Within r²SCAN, Hf2Ni5N (hafnium nickel nitride) [P21/m, no. 11] is found to have a ρ of 11.45 g/cm^3, an energy relative to competing phases of 85 meV per atom, an energy of cohesion of 5.75 eV atom⁻¹ and a DOS at the Fermi level of 0.55 per eV per atom.
Within r²SCAN, Hf2Zr2Mn6InGa [P2, no. 3] is found to have a ρ of 8.44 g/cm^3, an energy relative to competing phases of 31 meV per atom, an energy of cohesion of 4.32 eV atom⁻¹ and a DOS at the Fermi level of 0.60 per eV per atom.
Within r²SCAN, Bi3RhZrIr3O14 [C2/m, no. 12] is found to have a ρ of 10.10 g/cm^3, an energy relative to competing phases of 35 meV per atom, an energy of cohesion of 5.01 eV atom⁻¹ and a DOS at the Fermi level of 0.36 per eV per atom.
iron arsenide (FeAs) [P63/mmc, no. 194] was studied in r²SCAN, where its ρ equals 7.20 g/cm^3, its energy of cohesion equals 3.83 eV atom⁻¹ and its DOS at the Fermi level equals 0.526 per eV per atom. When FeAs (Pnma) is measured, the density is 7.83 g/cm³.
Within r²SCAN+rVV10, Au2MoS4 (gold molybdenum sulfide) [C2/m, no. 12] is found to have a ρ of 7.22 g/cm^3, an energy relative to competing phases of 34 meV per atom and an energy of cohesion of 4.15 eV atom⁻¹.
Within r²SCAN, MgFeGe [P4/nmm] is found to have a ρ of 5.28 g/cm^3, an energy relative to competing phases of 43 meV per atom, an energy of cohesion of 3.58 eV atom⁻¹ and a DOS at the Fermi level of 0.41 per eV per atom.
CuAuTa2Se5 (copper gold tantalum selenide) [P21/m, no. 11] was studied in r²SCAN+rVV10, where its ρ equals 8.69 g/cm^3, its energy relative to competing phases equals 51 meV per atom, its energy of cohesion equals 4.89 eV atom⁻¹ and its DOS at the Fermi level equals 0.21 per eV per atom.
Sr3MnO4 [Pmn21] was studied in r²SCAN, where its ρ equals 4.96 g/cm^3, its energy relative to competing phases equals 55 meV per atom and its energy of cohesion equals 5.18 eV atom⁻¹.
BiPtO4 (bismuth platinum oxide) [Pna21, no. 33] was studied in r²SCAN+rVV10, where its ρ equals 10.49 g/cm^3, its energy relative to competing phases equals 103 meV per atom, its energy of cohesion equals 4.24 eV atom⁻¹ and its DOS at the Fermi level equals 0.33 per eV per atom.
Within r²SCAN, YMg3N3 [R3m] is found to have a ρ of 3.67 g/cm^3, an energy relative to competing phases of 75 meV per atom and an energy of cohesion of 4.52 eV atom⁻¹.
Within r²SCAN+rVV10, AgAsSe3 [P212121, no. 19] is found to have a ρ of 5.32 g/cm^3, an energy relative to competing phases of 30 meV per atom and an energy of cohesion of 2.96 eV atom⁻¹.
Ba3YInSb4 (barium yttrium indium antimonide) [P21/m, no. 11] was studied in r²SCAN, where its ρ equals 5.40 g/cm^3, its energy relative to competing phases equals 73 meV per atom and its energy of cohesion equals 3.65 eV atom⁻¹.
FePb2Sb [C2/m] was studied in r²SCAN+rVV10, where its ρ equals 9.05 g/cm^3, its energy relative to competing phases equals 67 meV per atom, its energy of cohesion equals 3.44 eV atom⁻¹ and its DOS at the Fermi level equals 0.39 per eV per atom.
CaZn2Cl6 (calcium zinc chloride) [P-31m, no. 162] was studied in r²SCAN, where its ρ equals 3.09 g/cm^3, its energy relative to competing phases equals 43 meV per atom and its energy of cohesion equals 3.21 eV atom⁻¹.
Nb2ReN3 [P-62m] was studied in r²SCAN, where its ρ equals 10.17 g/cm^3, its energy of cohesion equals 6.64 eV atom⁻¹ and its DOS at the Fermi level equals 0.414 per eV per atom.
Nb2SeO6 [P21, no. 4] was studied in r²SCAN+rVV10, where its ρ equals 4.75 g/cm^3, its energy relative to competing phases equals 98 meV per atom and its energy of cohesion equals 6.02 eV atom⁻¹.
Within r²SCAN, CaCr2Bi2 [I4/mmm] is found to have a ρ of 7.46 g/cm^3, an energy relative to competing phases of 170 meV per atom, an energy of cohesion of 2.93 eV atom⁻¹ and a DOS at the Fermi level of 0.66 per eV per atom.
Ba2Cu2Se3 (barium copper selenide) [Imm2, no. 44] was studied in r²SCAN, where its ρ equals 4.94 g/cm^3, its energy relative to competing phases equals 58 meV per atom and its energy of cohesion equals 4.15 eV atom⁻¹.
Sr2CaSe (strontium calcium selenide) [P4/nmm, no. 129] was studied in GGA-PBEsol, where its ρ equals 3.14 g/cm^3, its energy relative to competing phases equals 74 meV per atom and its DOS at the Fermi level equals 0.78 per eV per atom.
Within r²SCAN, the Mn-Ir-Cu compound Mn3IrCu2 [C2/m, no. 12] is found to have a ρ of 10.09 g/cm^3, an energy relative to competing phases of 73 meV per atom, an energy of cohesion of 4.27 eV atom⁻¹ and a DOS at the Fermi level of 0.39 per eV per atom.
FeCo5Al6As2 (iron cobalt aluminum arsenide) [Cm, no. 8] was studied in r²SCAN, where its ρ equals 5.59 g/cm^3, its energy relative to competing phases equals 202 meV per atom, its energy of cohesion equals 4.29 eV atom⁻¹ and its DOS at the Fermi level equals 0.34 per eV per atom.
AlBSF4 [P21/c, no. 14] was studied in r²SCAN+rVV10, where its ρ equals 2.55 g/cm^3, its energy relative to competing phases equals 60 meV per atom and its energy of cohesion equals 5.25 eV atom⁻¹.
manganese molybdate (MnMoO4) [Cc, no. 9] was studied in r²SCAN+U, where its ρ equals 4.94 g/cm^3. Experimentally, MnMoO4 (α, C2/m) has a density of 4.05 g/cm³ (297 K, pycnometry).
titanyl nitrate (TiO(NO3)2) [C2/c, no. 15] was studied in r²SCAN+rVV10, where its ρ equals 2.35 g/cm^3, its energy relative to competing phases equals 40 meV per atom and its energy of cohesion equals 4.60 eV atom⁻¹.
Within r²SCAN+U, NiFe3O5F [P21, no. 4] is found to have a ρ of 5.27 g/cm^3 and an energy relative to competing phases of 30 meV per atom.
diboron trisulfide (B2S3) [I213, no. 199] was studied in r²SCAN, where its ρ equals 1.74 g/cm^3, its energy relative to competing phases equals 85 meV per atom and its energy of cohesion equals 4.66 eV atom⁻¹. Experiment gives B2S3 (monoclinic, P21/c) a density of 1.95 g/cm³ (directly measured density). Experiment gives B2S3 (phase not stated) a cohesive energy of 4.4 eV per atom (heats of formation).
Ca3LaFe4Si4 [P4mm] was studied in r²SCAN, where its ρ equals 4.19 g/cm^3, its energy relative to competing phases equals 82 meV per atom, its energy of cohesion equals 4.35 eV atom⁻¹ and its DOS at the Fermi level equals 0.47 per eV per atom.
BaV3NS4 [Pmmn] was studied in r²SCAN, where its ρ equals 4.23 g/cm^3, its energy relative to competing phases equals 67 meV per atom and its energy of cohesion equals 5.11 eV atom⁻¹.
InGeO [Fm-3m, no. 225] was studied in r²SCAN, where its ρ equals 4.57 g/cm^3, its energy of cohesion equals 3.67 eV atom⁻¹ and its DOS at the Fermi level equals 0.158 per eV per atom.
Within r²SCAN, ScW2Ge (scandium tungsten germanide) [P-1, no. 2] is found to have a ρ of 11.51 g/cm^3, an energy relative to competing phases of 52 meV per atom, an energy of cohesion of 6.36 eV atom⁻¹ and a DOS at the Fermi level of 0.44 per eV per atom.
Within r²SCAN+rVV10, LaThC (lanthanum thorium carbide) [R-3m, no. 166] (NSP calculation) is found to have a ρ of 8.45 g/cm^3, an energy of cohesion of 6.34 eV atom⁻¹ and a DOS at the Fermi level of 1.028 per eV per atom.
Cu2FeF6 (copper iron fluoride) [P-1, no. 2] was studied in r²SCAN+U, where its ρ equals 4.69 g/cm^3 and its energy relative to competing phases equals 22 meV per atom.